1. molybdenum phosphide (MoP) in Fm-3m, cubic: RPA@r2SCAN total energy with respect to the WC structure type 672.6 meV/atom